Calculations on Ir with DFT (PBE) yield a N(E) within ~0.2 eV of EF of 0.961 states/eV per atom, a Fermi velocity averaged over the Fermi surface of 7.580 10⁵ m/s, a shear modulus (VRH average) of 219.6 GPa, a VRH Young's modulus of 544.9 GPa, a c11 of 585.0 GPa and a c12 of 233.4 GPa. When Ir (Fm-3m) is measured, the shear modulus is 214 GPa, the Young's modulus is 517 GPa, the C11 is 590 GPa (fcc) and the C12 is 242 GPa (fcc, 298 K).
Calculations on B5 In1 N6 (P-62m) (at 4 gigapascals) with r2SCAN+D3(BJ) yield an effective mass of electrons of 0.33 m0.
With DFT (PBE), we obtain for Ta2O5 (Cmmm) (+2% uniaxial strain along [010]) a lattice parameter a of 3.828 Å, a lattice parameter b of 13.41 Å, a unit cell dimension c of 3.890 Å, a crystallographic density Dx of 7.347 g/cm³, an average distance from each atom to its closest neighbor of 1.953 Å and a shortest O nearest-neighbour distance of 1.929 Å. When unstrained Ta2O5 (β (orthorhombic)) is measured, the density is 8.18 g/cm³ (296 K).
Calculations on PbSi5C3Ge3 (Cm) with SevenNet-0 (machine-learned potential) yield a bulk modulus of 90 GPa.